| Crystal | Theory | Remark | Result |
|---|---|---|---|
| N diffusion along the Σ5 (310)[001] symmetric tilt grain boundary in bcc Ta | r2SCAN meta-GGA | this method missed its lab check | migration barrier of the interstitial N (along [001]) 1.40 eV; migration barrier of the interstitial N (along [1-30]) 1.40 eV |
| intergranular diffusion of N along the Σ9 (221)[1-10] symmetric tilt boundary in fcc Ir | DFT (PBEsol) | the same calculation in r2SCAN missed its lab check | migration barrier of the interstitial N (along [1-10]) 0.66 eV; migration barrier of the interstitial N (along [11-4]) 2.08 eV |